{"formula": "In2CS", "sg": "P3m1", "case": "+2% (0001) biaxial strain", "xc": "PBEsol", "strain normal to the (0001) plane [%]": -0.959}
{"formula": "KHfPBr2", "sg": "P-6m2", "xc": "PBE", "formation energy [eV/atom]": -1.22}
{"formula": "Ta4Co7Cu", "sg": "C2/m", "xc": "MACE-MPA-0 (machine-learned potential)", "formation energy [eV/atom]": -0.17}
{"formula": "Sc4IrPtGa2", "sg": "R-3m", "case": "+0.8% (0001) biaxial strain", "xc": "AM05", "density of states within about 0.2 eV of the Fermi level [states/eV per atom]": 0.493}
{"formula": "TiSnS4", "sg": "P-3m1", "case": "-2.4% (0001) biaxial strain", "xc": "PBE+D3(BJ)", "strain normal to the (0001) plane [%]": 1.456}
{"formula": "CdHgZr2S6", "sg": "R32", "case": "-0.8% (0001) biaxial strain", "xc": "PBEsol", "lattice constant a [Å]": 6.554, "lattice constant c [Å]": 17.70, "density [g/cm³]": 5.205, "mean distance to the nearest neighbour [Å]": 2.476, "shortest distance from Cd to its first shell of neighbours [Å]": 2.462, "longest distance from Cd to its first shell of neighbours [Å]": 2.462}
{"formula": "GaAs (gallium(III) arsenide)", "sg": "P4/mmm", "xc": "PBE", "density [g/cm³]": 5.916, "mean distance to the nearest neighbour [Å]": 2.753, "lattice constant a [Å]": 2.753, "lattice constant c [Å]": 5.358, "mean distance from the As site to its 12 nearest neighbours [Å]": 3.125, "experiment": "GaAs (zincblende, F-43m): density 5.316 g/cm³ (300 K)"}
{"formula": "Mg3SbBi", "sg": "P3m1", "case": "+1.6% biaxial strain in the (0001) plane", "xc": "PBEsol", "volume [Å³/atom]": 27.2}